Calculated properties

Crystal; Symmetry; Functional; Calculated energy band gap [eV]; measured
BeOs2Si2; I4/mmm; DFT (r2SCAN); 0.00; -
ZnAs2O4 (zinc metaarsenite); P21/c; hybrid DFT (HSE06); 4.86; -
CF2Y2; P-3m1; hybrid DFT (HSE06); 1.95; -
CsInS2; C2/c; hybrid DFT (HSE06); 3.51; -
AsF9Pb; P-1; hybrid DFT (HSE06); 3.08; -
AuF6Rb; R-3; DD-r2SCANH with spin-orbit coupling; 7.35; -
ThTeO4; P21/c; hybrid DFT (HSE06); 4.84; -
CaGdPd6; Pmma; DFT (r2SCAN); 0.00; -
Ba2Y2Pd3Au; Pmm2; DFT (r2SCAN); 0.00; -
cuprous chloride-IV; -; DFT (r2SCAN); 0.85; CuCl (F-43m): band gap 3.4 eV (direct)
Ac2C2Te; C2/m; hybrid DFT (HSE06); 0.00; -
SrBe2N2; P-3m1; DFT (r2SCAN); 1.58; -